Simulation summary

[PBEsol] Sc5GaN6 [C2/m], +2% (001) biaxial strain (remark: doubtful: the gap is so narrow that the bands may be inverted): electron effective mass m* = 0.28 m0
[mBEEF] GaAl4N2As3 [R3m] (remark: doubtful: it includes the strain energy of another functional's geometry): E_form = -0.5 eV atom⁻¹
[PET-MAD-S 1.6 (machine-learned potential)] Sn7Pb6Si [R3m]: bulk modulus K = 38 GPa
[PBEsol] La4AgZn2Al [C2]: density = 6.597 g/cm³, mean distance to the closest neighbouring atom = 3.191 Å, unit cell dimension a = 9.139 Å, unit-cell parameter b = 15.78 Å, unit-cell edge length c = 9.133 Å, lattice parameter β (conventional cell) = 109.7 degrees
[PET-OMat-S (machine-learned potential)] Pd3Ag2Bi [Cmmm]: E_form = -0.2 eV atom⁻¹
[GAM] CrFeH [Pmma], -0.75% (100) biaxial strain: mean atomic volume = 8 Å³ per atom
[LDA] MgZnSe2 [I-42d]: calculated Eg (direct) = 1.903 eV
[rVV10] C8H20Cu2I2N4S4 [P-1], 2 GPa (remark: doubtful): hole eff. mass (directional harmonic avg.) = 4.211 m0
[EAM (force field)] FeCo3Pd4Ni6 [Pm]: mean atomic volume = 12 Å³ per atom
[HSE06] Ta8Mo [I4/mmm]: calculated bandgap energy = 0.0 eV
[MACE-MPA-0 (machine-learned potential)] Pd3Co5 [Pmm2]: bulk modulus K = 175 GPa
[RPA@r²SCAN] AuZn5 [P-62m]: relative total energy (Cmmm phase taken as zero) = -49.68 meV atom⁻¹
[r²SCAN+D3(BJ)] germanium disulfide [P42/nmc], 3 GPa: electron effective mass m* = 0.23 m0
[LDA] scandium iodide [Cmcm] (remark: doubtful: it relaxed to a cell whose proportions differ from the given one's by over 8%): relative total energy (P63/m phase taken as zero) = -12.68 meV atom⁻¹
[RPA@r²SCAN] Sc2Ag [I4/mmm]: E_form = -0.1 eV atom⁻¹
[LDA] Nb5Pb [Cmmm]: mean atomic volume = 18 Å³ per atom